formula & symmetry & method & elastic stiffness c13 [GPa] & elastic stiffness c33 [GPa] & elastic stiffness c44 [GPa] & ν_VRH & Vickers hardness predicted by an empirical model [GPa] & isotropic aggregate VP [km/s] \\
\hline
B3AlP2Sb2 & P3m1 & HSE & 35.53 & 291.3 & 68.09 & 0.195 & 12.90 & 7.098 \\